Simulation summary

compound, space group, system, theory, EA [eV], experimental value
Al2Se3, Cc, "(010) surface, 10.0 Å film", r2SCAN meta-GGA, 3.92, -
antifluorite dipotassium hexachloroplatinate, -, "(110) facet, 13.7 Å thick film", DFT (PBEsol), 5.17, -
MgAl2H8, P-3m1, "sheet, 3 layers", DFT-LDA, 3.53, -
diarsenic triselenide, C2/m, "nanosheet, 1 monolayer", HSE06@PBE, 4.14, -
γ-GaSe, R3m, "sheet, 1 layer", r2SCAN+D3(BJ), 3.50, GaSe (phase not stated): electron affinity 3.35 eV
thallium hexachlorostannate, Fm-3m, "(111) facet, 17.8 Å thick film", RPBE, 4.59, -
SnHfS4, Imma, "(110) facet, 5.2 Å thick film", DFT (PBE), 4.86, -
α-GeTe, R3m, "(11-20) surface, 8.3 Å film", HSE06@PBE, 3.80, "GeTe (R3m): electron affinity 4.2 eV (2e+20 carriers per cm³, from Al-Al2O3-GeTe junction, tunnelling)"
GeSi3C3Sn, R3m, "(11-20) facet, 8.4 Å thick film", DFT (PBEsol), 4.49, -
NaHS, P21/m, "(100) surface, 11.3 Å film", HSE06 hybrid DFT, 1.65, -
SnPbTe2, P4/mmm, "(110) facet, 13.0 Å thick film", RPBE, 3.41, -
InAlPSb, R3m, "(11-20) surface, 6.3 Å film", DFT-LDA, 5.08, -